First-principles data

We ran PBEsol on TiSiC2 in P63mc (+1.6% uniaxial strain along [0001]) and found that its calculated VBM–CBM gap is 0.92 eV.
We ran PBE+U on Mn2Fe2Nb2O9 in P-3c1 and found that its volume per atom is 11.9 Å^3/atom.
We ran PBEsol on orthorhombic PtFe3B2 in Fmm2 and found that its near-Fermi-level density of states (DOS, window half-width ≈ 0.2 eV) is 0.603 states/eV per atom, its near-E_F spin polarization is -18.97 % and its maximum site-projected spin moment is 2.102 μ_B.
We ran PBE on tetragonal SnZrSr2O6 in I4/m and found that its average electron effective mass is 0.50 m_e.